Computed values

OH-terminated α-cristobalite SiO2(101), 4.9 single SiOH/nm², reaction O-MoOCl3* + H2O + H2O → O-MoOCl2(OH)* + HCl + H2O (co-reactant's ligand exchange; following O-H* + MoOCl4 → O-MoOCl3* + HCl; the grafted Mo is bonded to one O of the surface), surface supercell of 1.63 nm² by RPBE//r²SCAN+rVV10 (remark: not checked against measurements) -> co-adsorption energy of both molecules before reaction, negative if bound -0.67 eV, net reaction energy including product desorption, from separated reactants to separated products 0.07 eV, reaction energy from separated reactants to separated products, best site found -0.01 eV
Si(100)-2×1 with the dangling bond of every dimer atom saturated by one H, etch step (*O)(*Si)(*SiH)SiF + HF(g) + H2O(g) → (*O)(*SiH)SiF2 + *SiH + H2O(g) (HF breaking the Si-Si back bond, with H2O as the proton's relay; O inserted in one of its back bonds), in-plane cell area of 1.18 nm² by HSE06-D3(BJ)//r²SCAN+rVV10 with a ωB97M-V cluster correction (remark: not checked against measurements) -> co-adsorption energy of the two reactant molecules (negative if bound) -0.82 eV, reaction energy ΔEr (free reactants → free products) -1.53 eV, reaction energy ΔEr (free reactants to adsorbed products, desorption excluded) -1.86 eV, desorption energy of the gas-phase product 0.32 eV